H-passivated Si(111), neutral P atom on Si's site, 1.15 nm² surface cell by r2SCAN+rVV10 (remark: this method missed its lab check) -> segregation energy from the eighth atomic layer to the top atomic layer (negative if favourable) 0.17 eV, segregation energy from the eighth atomic layer to the second atomic layer (negative if favourable) -0.02 eV, segregation energy from the eighth atomic layer to the third atomic layer (negative if favourable) 0.02 eV, segregation energy from the eighth atomic layer to the fourth atomic layer (negative if favourable) 0.01 eV, segregation energy from the eighth atomic layer to the top atomic layer, with that site's H gone to the gas as ½ H2 (negative if favourable) -0.52 eV
single Ni adatom on a free-standing h-BN monolayer containing a single N vacancy by HSE06+rVV10 on r2SCAN+rVV10 geometries (remark: not checked against measurements; leaving the opening costs more) -> ΔE‡ for downward passage through the sheet, relative to the landing site on the upper face 2.76 eV, energy barrier for penetration through the sheet from below, measured from the landing site 2.76 eV
asymmetric 26.5° grain boundary (7 -12 4)/(-13 -6 2) (Σ19) in fluorite CoSi2 by r²SCAN -> site-to-nucleus distance of the largest interstitial site 2.35 Å
gas-phase reaction [Ag(NMe2)]2 → 2 Ag(NMe2) by CCSD(T)//PBE0-D3(BJ) (remark: not checked against measurements) -> ΔH_298K of dissociation 199.2 kJ mol⁻¹
substrate-free HfO2 film 6 cation layers thick, cut parallel to the (100) plane of the antipolar Pbca crystal, indices for (a, b, c) = (10.0, 5.2, 5.0) Å, 2 H2O(ads) per 26 Å² on each side by r2SCAN+rVV10 (remark: not checked against measurements) -> energy with respect to the bulk monoclinic (P21/c) phase and isolated H2O at 0 K 0.3 meV per cation, parent bulk phase energy with the monoclinic (P21/c) bulk set to zero 24.0 meV per cation
1,3-cyclohexadiene on the Ir(111) surface, chd: 1,3-cyclohexadiene by RPBE//rev-vdW-DF2 (remark: the same calculation in rev-vdW-DF2 missed its lab check) -> E_ads (negative if bound) -0.81 eV, formation energy ΔEf with respect to gaseous CH4 and H2 6.45 eV
wurtzite AlN with La on 33.3% of the cation sites, (0001) film at +3% biaxial strain, one quasi-random Al32La16N48 cell, single domain by GGA-PBEsol (remark: not checked against measurements) -> second-order elastic constant C11 157 GPa, second-order elastic constant C12 86 GPa, second-order elastic constant C13 94 GPa, second-order elastic constant C33 207 GPa, second-order elastic constant C44 50 GPa
system of two uncharged Sn atoms in free space, lowest electronic state found, classical scattering, repulsive part of the potential, vs. center-of-mass energy by scalar-relativistic ωB97M-V (remark: not checked against measurements) -> σMT(E = 100 eV) 5.44 Å², σMT(E = 300 eV) 3.59 Å², σMT(E = 1000 eV) 2.05 Å², σMT(E = 3000 eV) 1.11 Å²
methyl-terminated amorphous SiO2 with residual OH (2.8 Si-CH3 and 1.4 OH per nm²), a model of SiOCH, reaction O-H* + Ru(EtCp)(dmpd) → O-Ru(EtCp)* + Hdmpd (Ru(EtCp)(dmpd) = (2,4-dimethylpentadienyl)(ethylcyclopentadienyl)ruthenium) at a full inhibitor layer of bis(dimethylamino)dimethylsilane (bound by SiMe2(NMe2)2 + H* → SiC4H12N* + C2H7N; 0.7 per nm²), 1.45 nm² supercell by HSE06-D3(BJ)//r2SCAN+rVV10 (remark: not checked against measurements; one patch of a glass that a learned potential made; the slab may have a lower form) -> ΔE, separated reactants → adsorbed products 0.30 eV, E(separated products) − E(separated reactants) 1.79 eV
gaseous BMe2(StBu), name: (tert-butanethiolato)dimethylborane by binary-encounter-Bethe (BEB) theory on Hartree-Fock orbitals with an ωB97M-V threshold (remark: not checked against measurements) -> total ionization cross section at an incident electron energy of 70 eV 21.7 Å², total ionization cross section at an incident electron energy of 100 eV 20.9 Å², total ionization cross section at an incident electron energy of 200 eV 16.4 Å², total ionization cross section at an incident electron energy of 500 eV 9.47 Å², total ionization cross section at an incident electron energy of 1000 eV 5.71 Å²
gaseous SiF4(CO) by PBE0-D3(BJ) -> r(Si-F) between the central atom and the ligand 1.561 Å, r(Si-C) between the central atom and the ligand 3.421 Å, central Si atomic charge from intrinsic atomic orbitals 2.15 e, net Bader charge on the Si center 3.35 e
aqueous reaction Si(NH2)3(N(CH3)2) + H3PO4 → CH3(NHCH3) + Si(NH2)3(OP(O)(OH)2), undissociated species, c = 1 mol/L, pure H2O as implicit solvent only by DLPNO-CCSD(T)/CBS//B3LYP-D4 plus ωB97M-V/SMD solvation (remark: checked against only a few measurements) -> reaction Gibbs energy ΔrG at 25 °C -102.0 kJ mol⁻¹
F-substituted Cl:Si(100)-(2×1) (0.8 F/nm² replacing Cl, originally one Cl per dimer atom), recoil ejection of F from the surface, F recoil perpendicular to and away from the surface, site 0.44 Å below the outermost atom, 1 F–Si surface bond, cell area 1.18 nm², 0 K by HSE06 on r2SCAN geometries (remark: the same calculation in r2SCAN missed its lab check on differences between elements' cohesive energies) -> vertical dissociation energy for removing a neutral fluorine atom at fixed geometry 5.64 eV
transfer of the CH3C(CH2)(CH3)N ligand from adsorbed W(CH3C(CH2)(CH3)N) to the W(110) surface, giving W* and CH3C(CH2)(CH3)N* by rev-vdW-DF2 (remark: this method puts whole depositions too far uphill) -> reaction energy for separately adsorbed reactants and products -0.29 eV
amorphous In-Ga mixed oxide with a molar In-to-Ga ratio of 1:1, In atom (bonded to 6 O; 3.98 Å from the defect) at an O vacancy (charge +2; the missing O was bonded to 2 In and 1 Ga; nearest metals In at 2.1 Å, Ga at 2.5 Å, In at 2.6 Å, In at 3.2 Å and In at 3.3 Å) by HSE06 on r2SCAN geometries (remark: such values missed their lab check, which had only other elements; a learned potential made the glass; includes a lasting rearrangement of the glass) -> indium-115 quadrupolar coupling C_Q 115 MHz
Hf-doped wurtzite AlN with Hf on 6.25% of cation sites and charge-compensating vacancies on 2.08% of cation sites, (0001) epitaxial film, -1% biaxial strain, alloy modeled by one Al44Hf3N48 SQS by r²SCAN (remark: the same calculation in r2SCAN+rVV10 missed its lab check) -> ion-clamped dielectric constant perpendicular to c 4.36, ε∞ parallel to c 4.58
cubic In2O3, vacancy on the indium sublattice (VIn), In site in a shell of 6 O, mean radius 2.18 Å, charge states -2 and -3 with net moments of 1 μB and 0 μB respectively, the -2 state being metastable by HSE06 + one-dimensional multiphonon theory (remark: one charge is never the lowest (negative U); the carrier changes its orbital on the way; the host also self-traps holes; from an extrapolated curve; other routes probably dominate; such values missed their lab check badly, and real capture can be far faster) -> direct MPE hole capture cross section at 300 K (initial charge -3) 6.1e-15 cm², direct MPE hole capture cross section at 150 K (initial charge -3) 3.7e-15 cm², direct MPE hole capture cross section at 450 K (initial charge -3) 1.1e-14 cm², Cp (300 K, direct multiphonon capture, defect charge q = -3 before capture) 3.2e-08 cm³/s, Ea(σp) near 300 K, q = -3 before capture 0.03 eV
V_Si near the interface of SiO2 on the polar faces of 4H-SiC, 0.7 Å into the 4H-SiC from interface 1, the Si face, (0001), of 4H-SiC against SiO2, at a site bonded to 3 C + 1 O by HSE (remark: one site in one model) -> total spin magnetic moment (q = -2) 2 Bohr magnetons, minimum C–C distance across the vacancy (q = -2) 3.27 Å, largest Hirshfeld atomic magnetic moment, on C, in charge state -2 0.50 Bohr magnetons
elementary step SiF2CH3* → SiFCH3* + F* on the Si-terminated (011) surface of PtSi (axes b < a < c) by optB88-vdW//rev-vdW-DF2 (remark: not checked against measurements) -> reaction energy for separately adsorbed reactants and products 0.04 eV
P21/c ZrO2 co-doped with 3.12% Ga on the cation sublattice and 1.56% F on the anion sublattice, cell and ions relaxed to zero stress, single Zr31GaO63F SQS cell by HSE (remark: not checked against measurements) -> computed VBM–CBM gap (counting any defect levels) 5.31 eV
clean (0001) facet of Ru, tricarbonyl(1,3-cyclohexadiene)ruthenium adsorbed on a full inhibitor layer of trimethoxy(propyl)silane (bound by Si(nPr)(OMe)3 → SiC6H15O3* + ½ H2; 1.9 per nm²), less one molecule per cell,, in-plane cell area 1.57 nm², pressure of the gas 10 Pa by transition-state theory on optB88-vdW//r2SCAN+rVV10 (remark: not checked against measurements; with estimated vibrations) -> base-10 logarithm of the equilibrium fractional coverage of the intact adsorbate at 250 °C, without reactions -3.5
a shorted capacitor of polar (Pca21) Hf0.5Zr0.5O2 (001) between Pt(110) electrodes, 8 cation planes thick, ordered alloy, fcc Pt strained to fit the film, abrupt single-domain model, polarization counted from cubic fluorite by TASK on r2SCAN+rVV10 geometries (remark: the same calculation in HSE06 missed its lab check; the electrode is strained by up to 5.7%; an electrode reconstructed) -> electron SBH at the interface on the tail side of the polarization vector 3.07 eV, electron Schottky barrier height with polarization pointing toward the interface 3.59 eV, hole Schottky barrier height with polarization pointing away from the interface 2.27 eV, Schottky barrier for holes ΦBp (P toward the contact) 1.76 eV
oxygen interstitial defect in a-In-Ga-O, In/Ga = 2/1, at a site where it rests at charge 0 as a peroxide ion, with O bonded to In at 2.18 Å, In at 2.23 Å, In at 2.26 Å, and O bonded to In at 2.17 Å, In at 2.43 Å, In at 2.56 Å, Fermi level at the conduction band minimum, against ½O2 by HSE (remark: a learned potential made the glass; not checked against measurements, and a related check on crystals missed; one site in one model) -> E^f (q = 0) 1.16 eV, E^f (q = -2) -0.38 eV
Mg at the Σ11 (113)[1-10] symmetric tilt grain boundary in fcc Cu, one solute atom per 0.85 nm² by r²SCAN (remark: only its sign was checked against measurements) -> Rice-Wang change in cleavage work per impurity atom (negative when embrittling), impurity at its minimum-energy site on either cleaved surface -0.55 eV, solute-induced change in work of separation, with the solute at its most stable site on either fracture surface -0.10 J/m^2